tetragonal InZn$_{2}$SrGe (I4mm, tetragonal)
functional: DFT (r2SCAN)
absorption of a small sphere in water (400 to 700 nm): 11 μm²/μm³
absorption of a small sphere in water (700 to 1350 nm): 7.1 μm²/μm³

AuCu3-type Pb$_{3}$Pu
functional: DFT (r2SCAN)
absorption of a small sphere in water (400 to 700 nm): 12 μm²/μm³
absorption of a small sphere in water (700 to 1350 nm): 2.7 μm²/μm³

hexagonal Nb$_{2}$TiB$_{6}$ (P6/mmm, hexagonal)
functional: DFT (r2SCAN)
absorption of a small sphere in water (400 to 700 nm): 20 μm²/μm³
absorption of a small sphere in water (700 to 1350 nm): 4.2 μm²/μm³

NiAs-type FeN
functional: DFT (r2SCAN)
absorption of a small sphere in water (400 to 700 nm): 17 μm²/μm³
absorption of a small sphere in water (700 to 1350 nm): 4.4 μm²/μm³